Computed values

compound	system	theory	remark	result
bare (0001)-oriented ruthenium surface	surface Ru atom (bonded to 9 Ru, and to C and Ni of the adsorbate; 0.1 Å above the adsorbate-free surface's top heavy atom; one of 2 alike) beside the adsorbed product of the step Ni(CO)4 → Ni(CO)3* + CO*, adsorption density 0.99 nm⁻²	r2SCAN ΔSCF on r2SCAN+rVV10 geometries	its lab check passed, but had no case like this; the product may have lower forms	Ru 3d5/2 binding energy (referenced to the Fermi level, calibrated to one measured line) 279.92 eV; Ru 3d5/2 core-level shift with respect to the substrate line -0.08 eV; Ru 3d5/2 BE shift from the substrate line (initial-state part only) -0.20 eV; core-hole screening contribution to the Ru 3d5/2 BE shift relative to the substrate signal 0.12 eV
pristine RuAl(110)	surface Ru atom (bonded to 6 Al and 4 Ru, and to C and Al of the adsorbate; 0.1 Å above the adsorbate-free surface's top heavy atom) beside reacted AlMe2(OiPr) (split into C4H10AlO (on Al and Ru) and CH3 (on Ru)), adsorption density 1.00 nm⁻²	r2SCAN ΔSCF on r2SCAN+rVV10 geometries	its lab check passed, but had no case like this; its calibration, in a metal, may not carry over; other products may be lower	Ru 3d5/2 binding energy (referenced to the Fermi level, calibrated to one measured line) 278.89 eV